Computed values

DFT (r2SCAN) predicts that a (101̄1)-oriented surface of Ba₄Nb₂O₉ (barium niobium oxide) [P6₃/m] (remark: perhaps lowered by a distortion) has a surface energy γ of 0.87 J m⁻².
hybrid DFT (HSE06) predicts that Cl6 Gd3 N1 [P1̄] has a calculated VBM–CBM gap of 4.92 eV.
DFT (r2SCAN) predicts that a (011)-oriented C1 In3 N3 Si1 surface [Pm] (remark: may be polar) has a surface energy γ of 1.49 J m⁻².
DFT (r2SCAN) gives C1 Sc3 Si1 [Pm3̄m] a modulus of rigidity (G) of 94 GPa and a Young's modulus (Y) of 222 GPa.